Simulation summary

Compound	Symmetry	System	Functional	Theoretical band gap [eV]	measured
RbSbO2	C2/c	-	DD-PBE0+SOC	4.2	-
Pt2IBr3	P1	-3% biaxial strain parallel to (001)	DD-RSH-CAM	2.9	-
Ca3MoO6	C2/m	-	DD-RSH-CAM	4.8	-
titanium molybdenum tungsten germanide Ti6MoWGe4	C2/m	-	DFT-HSE06	0.0	-
NaCsSeF6	P312	-2% biaxial strain parallel to (0001)	DD-r2SCANH	8.6	-
BaCN2	R-3m	(0001) in-plane biaxial strain of +1%, no out-of-plane cell relaxation	evGW0@r2SCAN	4.6	-
TiNi	Pmma	on the lattice of TiPd	HISS	0.0	unstrained TiNi (austenite, Pm-3m): band gap = 0 eV (metallic, no gap)
Sr2MnSnO6	I4/m	-1.2% biaxial strain in the (001) plane	WC	0.8	-
calcium magnesium sulfide CaMgS2	Cmcm	-	DFT-HSE06	4.0	-
Ag2In2SeS3	C2	+1% biaxial strain in the (001) plane	HSE12	1.7	-
B2PAs	P-4m2	at 12 GPa	DD-RSH-CAM	1.7	-
intermetallic MoNb	Fd-3m	cell parameters taken from TaNb	DFT-HSE06	0.0	-
CsNa2RhCl6	R-3	on the lattice of CsAg2RhCl6	DFT-HSE06	3.8	-
BaGe2Si2	P-3m1	-	DFT-HSE06	0.0	-
In4BAs3Sb2	R3m	-	DFT-HSE06	0.0	-
intermetallic ScTiPt4Al2	P4/mmm	cell parameters taken from ScTiNi4Al2	DFT-PBEsol	0.0	-